At the DFT-HSE06 level, Ru on Si's site in 3C-SiC in F-43m (3C polytype, charge +1, spin 1/2, about D2d symmetry) shows a total carbon spin population of 0.14 electrons, a total ruthenium spin population of 0.73 electrons and a total silicon spin population of 0.14 electrons.
At the DD-PBE0 on HSE06 geometries level, S on C's site in C in Fd-3m (charge -1, spin 1/2, about C2v symmetry) (remark: probably depends on the cell's size) shows a total carbon spin population of 0.74 electrons and a total sulfur spin population of 0.26 electrons.